Simulation summary

Calculations on interstitial As at the 30° Shockley partial in Si (Fd-3m) (Burgers vector 1/6⟨112⟩, line along ⟨110⟩, glide plane (111), core structure: glide set, with its core atoms paired along the line, one defect per 15.4 Å of line) with dielectric-dependent r2SCAN hybrid on r2SCAN geometries (remark: the same calculation in r2SCAN missed its lab check) yield a binding energy to the dislocation in charge state 0 (positive = attractive) of 2.13 eV. With dielectric-dependent r2SCAN hybrid on r2SCAN geometries, we obtain for tantalum replacing silicon at the carbon-core 30° Shockley partial basal dislocation in carborundum (P6_3mc) (4H polytype, Burgers vector 1/3⟨1-100⟩, line along ⟨11-20⟩, glide plane (0001), core structure: glide set, with its core atoms paired along the line, one defect per 12.3 Å of line) (remark: the same calculation in r2SCAN missed its lab check in Si) a binding energy to the dislocation in charge state +1 (positive = attractive) of 0.80 eV. With HSE06 on r2SCAN geometries, we obtain for Li interstitial at the perfect 1/3⟨11-20⟩(0001) screw dislocation in aluminium nitride (P6_3mc) (Burgers vector 1/3⟨11-20⟩, line along ⟨11-20⟩, core structure: shuffle set, in the middle of a six-membered ring, one defect per 12.4 Å of line) (remark: the same calculation in r2SCAN missed its lab check in Si) a dislocation binding energy for a Fermi level 0.27 eV above the valence band maximum, positive if attractive of 0.73 eV and a dislocation binding energy for a Fermi level 5.28 eV above the valence band maximum, positive if attractive of 3.49 eV. Calculations on substitutional Au on the Al site at the Al-core 30° Shockley partial in aluminium antimonide (F-43m) (Burgers vector 1/6⟨112⟩, line along ⟨110⟩, glide plane (111), core structure: glide set, with its core atoms paired along the line, one defect per 17.5 Å of line) with HSE06 on r2SCAN geometries (remark: the same calculation in r2SCAN missed its lab check in Si) yield a binding energy to the dislocation (positive = attractive) for a mid-gap Fermi level, charge state 0 at the core and -2 in the bulk of 0.83 eV, a binding energy to the dislocation in charge state 0 (positive = attractive) of 1.48 eV and a binding energy to the dislocation in charge state -2 (positive = attractive) of 0.01 eV. With PBEsol, we obtain for Cl interstitial at the 1/2⟨111⟩ screw dislocation in niobium metal (Im-3m) (1/2⟨111⟩ dislocation, line along ⟨111⟩, one defect every 8.5 Å along the dislocation) (remark: the same calculation in r2SCAN missed its lab check in other metals) a defect–dislocation binding energy, positive for attraction of 0.43 eV. With RPBE on PBEsol geometries, we obtain for substitutional In on the Au site at the 1/2⟨110⟩ 60° dislocation in gold (Fm-3m) (Burgers vector b = 1/2⟨110⟩, ξ = ⟨110⟩, glide on (111), linear defect density of 1 per 8.7 Å) (remark: the same calculation in r2SCAN missed its lab check in other metals) a defect–dislocation binding energy, positive for attraction of 0.11 eV. With r²SCAN, we obtain for Ti on Ga's site at the As core of the 90° Shockley partial in GaAs (F-43m) (Burgers vector 1/6⟨112⟩, line along ⟨110⟩, glide plane (111), core structure: glide set, with the double-period reconstruction, one defect per 16.0 Å of line) (remark: this method missed its lab check in Si; includes the potential of a charged line, which depends on the cell) a dislocation binding energy for a Fermi level 0.2 eV above the valence band maximum, positive if attractive of 0.59 eV and a dislocation binding energy for a Fermi level 0.82 eV above the valence band maximum, positive if attractive of 1.50 eV. With r²SCAN, we obtain for Be on Ga's site at the Ga core of the 90° Shockley partial in GaSb (F-43m) (Burgers vector 1/6⟨112⟩, line along ⟨110⟩, glide plane (111), core structure: glide set, with the double-period reconstruction, one defect per 17.3 Å of line) (remark: this method missed its lab check in Si; includes the potential of a charged line, which depends on the cell) a dislocation binding energy for a Fermi level 0.07 eV above the valence band maximum, positive if attractive of -0.06 eV and a dislocation binding energy for a Fermi level 0.37 eV above the valence band maximum, positive if attractive of -0.18 eV.